Al₃BP₃As (Pmm2, #25), under biaxial strain of +1.5% in the (001) plane | r²SCAN (remark: doubtful) | mean electronic relative permittivity 8.571 | long-wavelength refractive index (mean over directions) 2.928
Ca₂LaNbO₆ (R3, #146), under biaxial strain of +2% in the (0001) plane | GAM | mean electronic relative permittivity 4.467 | long-wavelength refractive index (mean over directions) 2.114 | birefringence (extraordinary less ordinary index) -0.074
RbTl₂CO₃F (P2₁/m, #11) | GGA-PBEsol | mean electronic relative permittivity 3.758 | long-wavelength refractive index (mean over directions) 1.938
SrCa4O5 (C2/m), -1.6% biaxial strain in the (001) plane | r2SCAN+D4 | mean electronic relative permittivity 3.540 | long-wavelength refractive index (mean over directions) 1.882
AuAlSe₂ (I4̄2d, #122) | r2SCAN+D3(BJ)-ATM (remark: doubtful) | mean electronic relative permittivity 8.350 | long-wavelength refractive index (mean over directions) 2.890
AlGa₄Sb₂As₃ (Cm, #8) | r²SCAN (remark: doubtful) | mean electronic relative permittivity 12.36 | long-wavelength refractive index (mean over directions) 3.516
Tl₃GaO₄Cl₄ (Fmm2, #42) | r2SCAN+D4 | mean electronic relative permittivity 4.352 | long-wavelength refractive index (mean over directions) 2.086
Na₂Ti₂O₅ (C2/m, #12) | r2SCAN+D3(BJ)-ATM | mean electronic relative permittivity 3.442 | long-wavelength refractive index (mean over directions) 1.855
MgZn₃STe₃ (R3m, #160) | GGA-PBEsol (remark: doubtful) | mean electronic relative permittivity 7.678 | long-wavelength refractive index (mean over directions) 2.771
KNaLiAlH6 (F-43m) | r²SCAN | mean electronic relative permittivity 3.305 | long-wavelength refractive index (mean over directions) 1.818 | birefringence (extraordinary less ordinary index) 0.000
SnZn4Se5 (Imm2), -0.5% biaxial strain in the (001) plane | GGA-PBEsol (remark: doubtful) | mean electronic relative permittivity 8.661 | long-wavelength refractive index (mean over directions) 2.943
AuGaSeS (C2, #5) | r2SCAN+D3(BJ) | mean electronic relative permittivity 6.794 | long-wavelength refractive index (mean over directions) 2.607
Cs₄Au₄Se₂TeS (Imm2, #44) | GGA-PBEsol | mean electronic relative permittivity 4.877 | long-wavelength refractive index (mean over directions) 2.208
Cs2TaOCl5 (I4mm) | r²SCAN | mean electronic relative permittivity 2.736 | long-wavelength refractive index (mean over directions) 1.654 | birefringence (extraordinary less ordinary index) -0.046
Al₃GaO₆ (Pc, #7) | r²SCAN | mean electronic relative permittivity 3.433 | long-wavelength refractive index (mean over directions) 1.853
KBeAs (P-6m2) | GGA-PBEsol (remark: doubtful) | mean electronic relative permittivity 6.943 | long-wavelength refractive index (mean over directions) 2.635